DFT results

r2SCAN gives rhombohedral Rb2Zn3PtF12 in #166 an energy above hull of 55 meV/atom, a cohesive energy of 3.67 eV/atom, a density of 4.59 g/cm³ and a formation energy with spin-orbit coupling of -2.444 eV/atom.
r²SCAN+U gives monoclinic La2MnCrO6 in #14 an electron effective mass of 1.20 electron masses.
r2SCAN predicts that cubic Th(BH4)3 in #226 has a permittivity at 633 nm (ε1) of 0.07 and a permittivity at 633 nm (ε2) of 0.13.
r2SCAN predicts that monoclinic LiLa2AsO6 in #12 has a mean Bader charge (Li) of 0.90 e, a mean Bader charge (La) of 2.17 e, a mean Bader charge (As) of 2.85 e and a mean Bader charge (O) of -1.35 e.
r2SCAN predicts that tetragonal CaGa8 in #139 has a reflectance (450 nm) of 85 %, a reflectance (550 nm) of 84 %, a reflectance (633 nm) of 83 % and a reflectance (650 nm) of 83 %.
r²SCAN+U+rVV10 gives monoclinic Al2TiCl8 in #14 a mean Bader charge (Al) of 2.45 e, a mean Bader charge (Ti) of 1.55 e and a mean Bader charge (Cl) of -0.81 e.
r2SCAN gives orthorhombic ScZr2Ni4Ge2Si2 in #71 a formation energy of -0.86 eV per atom.
r2SCAN predicts that monoclinic Ag2CoV2S6 in #12 has a bulk modulus of 61 GPa.
r²SCAN+rVV10 gives C9H20Br5N in I-4 an electron mass (in the ab plane) of 1.1 m_e and an electron mass (along c) of 0.74 m_e.
r2SCAN gives monoclinic La2ScCrSe6 in #14 a shear modulus of 33.8 GPa, a Young's modulus of 87.1 GPa, a Poisson ratio of 0.29, a density of 5.70 g/cm³, a hydrostatic bulk modulus of 67.3 GPa and a universal anisotropy index of 0.40.
r²SCAN+rVV10 predicts that trigonal WMoTeS3 in #156 has a colour CIELAB (L*) of 69, a colour CIELAB (a*) of 1, a colour CIELAB (b*) of -5 and a colour CIELAB (C*) of 5.
r2SCAN predicts that tetragonal Ba2Zn4AlSi3 in #115 has a field gradient Vzz (Ba) of 5.02 ×10²¹ V/m², a field gradient's asymmetry (Ba) of 0.61, a quadrupole coupling size (Ba) of 28.6 MHz, a highest NQR line (Ba) of 15.2 MHz, a field gradient Vzz (Al) of -3.73 ×10²¹ V/m² and a field gradient's asymmetry (Al) of 0.00.